Calculated properties

Compound  Space group  System  Method  Remark  Result
a 5-atom Mn cluster on monolayer WSe2  -  lowest form found, unreacted with the surface  rev-vdW-DF2  the same calculation in r2SCAN+rVV10 missed its lab check  binding energy per atom against isolated adatoms (positive if bound) 1.28 eV; energy to detach one atom as an isolated adatom 2.14 eV; binding energy per atom against free atoms (positive if bound) 1.73 eV; energy to split into adsorbed clusters of 3 and 2 atoms 2.76 eV
InAs (F-43m) with Sn on 3.7% of the In sites (6.6×10²⁰ cm⁻³)  -  periodic array of neutral dopants, at the undoped r2SCAN+rVV10 lattice  DFT (r2SCAN)  not checked against measurements  change from spin-orbit coupling in the Fermi level's depth in the band (undoped host with as many electrons in rigid bands) -0.002 eV
4H-SiC  P63mc  C on Si's site next to interstitial C, 4H polytype, charge +2, Cs symmetry, atom: one of the defect's two C, with 3 C as neighbours  DFT (r2SCAN)  -  single-atom (Einstein) wavenumber (stiffest axis, with all other atoms held) 1117 cm-1; single-atom (Einstein) wavenumber (middle axis, with all other atoms held) 902 cm-1; single-atom (Einstein) wavenumber (softest axis, with all other atoms held) 674 cm-1
amorphous Al2O3 with 7.2 OH per nm²  -  C atom (bonded to 3 H and C) of intact adsorbed BuNH2, coverage 0.90 per nm²  r2SCAN ΔSCF on r2SCAN+rVV10 geometries  not checked against measurements; one small patch, and a learned potential made the glass; the surface is metastable, as it has a lower form  core-level C 1s binding-energy shift (relative to C bonded to 3 H and C in gaseous BuNH2) -0.39 eV; initial-state part of the C 1s shift (relative to C bonded to 3 H and C in gaseous BuNH2) 0.50 eV; final-state (screening) part of the C 1s shift (relative to C bonded to 3 H and C in gaseous BuNH2) -0.89 eV
fragmentation of surface-bound Al(Me-amd)I into AlI and Me-amd adsorbates on the aluminum/nickel-terminated (110) face of NiAl  -  Me-amd: N,N'-dimethylacetamidinate  r2SCAN+rVV10//rev-vdW-DF2  the same calculation in rev-vdW-DF2 missed its lab check; only an estimate, as no saddle converged; the top lies below the separated reactants or products  activation barrier from the adsorbed reactant 0.51 eV
Zr-doped m-HfO2 (P21/c), 75 cat% Zr  -  stress-free, one quasi-random Zr24Hf8O64 cell  HSE06 on r2SCAN+rVV10 geometries  -  theoretical band gap (counting any defect levels) 5.30 eV
O vacancy with 2 added F atoms near the amorphous HfO2/amorphous InGa3Zn2O8 interface  -  1.0 Å into the amorphous HfO2 from interface 1  TASK  one site in one model; one charge is only metastable; the glass itself may hold the carrier; the same calculation in HSE06 missed its lab check  transition level above valence band of amorphous InGa3Zn2O8 (+2/0) -0.10 eV; transition level above valence band of amorphous InGa3Zn2O8 (+1/0) -0.73 eV
rutile TiO2  -  (111) film strained 50% of the way to the lattice of RuO2, space group C2/m, the ideal rutile cell's axes a ≤ b  DFT-PBEsol  the same calculation in r2SCAN+rVV10 missed its lab check; r2SCAN+rVV10 missed a lab check of how strain shifts anatase's soft mode; undoped rutile TiO2 comes out much too soft  soft-mode frequency along a 86 cm-1; soft-mode frequency along b 86 cm-1; soft-mode frequency along c 63 cm-1; soft-mode share of the ionic permittivity along a 0.28; soft-mode share of the ionic permittivity along b 0.28; soft-mode share of the ionic permittivity along c 0.61
Ni5/Cu(100)  -  lowest flat-lying form  r2SCAN+rVV10  -  shortest Ni-Ni distance within the cluster 2.31 Å; shortest distance to a surface Cu atom 2.34 Å; net Bader charge on the cluster -0.14 e; net Hirshfeld spin moment on the cluster 4.0 μB; adhesion energy against the free cluster frozen in this shape (positive if bound) 11.31 eV
the gas-phase reaction Sn(SiCl3)Cl3 → SnCl3 + SiCl3  -  -  CCSD(T)//PBE0-D3(BJ)  -  bond dissociation enthalpy at 298 K 257.8 kJ/mol
unsupported 8-cation-layer ZrO2 (011) slab cleaved from the monoclinic P21/c phase  -  with 3 × (O replaced by NH) on each face per 38 Å² cell  r2SCAN on r2SCAN+rVV10 geometries  not checked against measurements  surface energy (mean of both faces, relative to the crystal and free NH3 and H2O at 0 K) 2.87 J/m2; energy relative to the bulk monoclinic (P21/c) phase and free NH3 and H2O at 0 K 850.6 meV per cation; energy change from the bare film (per O replaced by NH, taking up NH3 and giving off H2O, negative if favorable) 1.014 eV
aqueous conversion of [Ca(C2H6O7P2)(H2O)5] (capped trigonal prismatic, singlet, ligand bound by 2 phosphoryl O, protonated at alcohol O and phosphoryl O ×2) to [Ca(C2H6O7P2)(H2O)6] (dodecahedral, singlet, ligand bound by 2 phosphoryl O, protonated at alcohol O and phosphoryl O ×2)  -  balanced by liquid water; ligand, in any protonation state: 1-hydroxyethane-1,1-diphosphonate  ωB97M-V/SMD//B3LYP-D4 with no outer waters  not checked against measurements  standard Gibbs energy change at 25 °C 4.6 kJ/mol
gaseous InMe2(CH2tBu)  -  name: dimethyl(neopentyl)indium  ωB97M-V without VV10//ωB97X-D3(BJ)  -  dipole moment 0.25 D
amorphous TiO2 with 4.1×10¹⁴ OH/cm²  -  reaction OH* + Hacac → acac* + H2O (Hacac = acetylacetone (enol)), 1.46 nm² cell, gas at 10 Pa  transition-state theory on HSE06-D3(BJ)//r2SCAN+rVV10  not checked against measurements; one patch of a glass that a learned potential made; with estimated vibrations  Arrhenius activation energy of desorption of the gaseous product (250 °C) 1.07 eV; log10 of the rate constant of desorption of the gaseous product in s⁻¹ (250 °C) 6.0
amorphous Ga2O3  -  O atom (bonded to 3 Ga; 3.05 Å from the defect) at interstitial H (charge +1; as a hydroxyl; nearest metals Ga at 2.5 Å, Ga at 2.6 Å, Ga at 2.6 Å, Ga at 3.2 Å and Ga at 3.3 Å)  DFT (r2SCAN)  such values missed their lab check; a learned potential made the glass  quadrupole coupling C_Q of ¹⁷O 4.71 MHz; field-gradient asymmetry η 0.19
adsorbed layer of O atoms on Ru(10-15)  -  1.35 nm² cell  optB88-vdW//rev-vdW-DF2  the surface itself rearranges  mean formation energy per adsorbate (21.4 per nm², against O2(g)) -1.82 eV